Formula & Symmetry & Case & Method & Remark & Result & measured \\
\hline
vanadium(IV) oxide & Cmcm, #63 & - & HSE06 & doubtful & calculated band gap E$_{g}$ 1.22 eV & VO2 (P21/c): band gap = 0.7 eV (300 K) \\
Ga$_{7}$P$_{3}$Sb$_{4}$ & Cm, #8 & P$_{\mathrm{Ga}}^{×}$ (site 4 of 7), 42-atom cell, μ$_{i}$ = μ$_{i}$(pure element) & PBEsol & - & ΔE$_{f}$ 1.72 eV & - \\